DFT results

RuTa$_2$ [P4/mmm, No. 123]
functional: DFT-r2SCAN
heat of formation: -0.31 eV atom⁻¹

Pd$_2$CaSb [Pnma, No. 62]
functional: r2SCAN+SOC
remark: doubtful: it includes the strain energy of another functional's geometry
heat of formation: -0.83 eV atom⁻¹

OsRb$_2$O$_2$F$_4$ [C2/m, No. 12]
functional: DFT-r2SCAN
heat of formation: -2.22 eV atom⁻¹

HfY$_2$O$_5$ [Cmcm, No. 63]
functional: DFT-PBEsol
heat of formation: -3.67 eV atom⁻¹